First-principles data

compound	space group	system	functional	density of states within about 0.4 eV of the Fermi energy [states/eV per atom]
Si$_{4}$GeC$_{3}$	#215	As incorporated on the Ge sublattice (AsGe), 1 of 4 replaced	LDA	0.048
MgSnSb2	R3m	neutral Mg vacancy, 28-atom cell	PBEsol	0.348
tetragonal MgCuO2	No. 141	neutral hydrogen interstitial defect, simulation box of 32 atoms	PBE	0.294
Ti$_{2}$CN	#166	-	LDA	0.311